Computed values

We ran rev-vdW-DF2 on the band of the O-H stretch of OH bonded to Si (one mode per cell) at the reacting site after the step O-HfCl3* + iPrOH → O-HfCl2(OiPr)* + HCl (earlier: HfCl4 binds at O-H and loses Cl as HCl) on α-cristobalite SiO2(101) with 4.9 single silanols per nm² (1.6 nm² cell) (remark: not checked against measurements; the product may have lower forms) and found that its infrared band strength per cell for out-of-plane polarisation is 2.1 km/mol.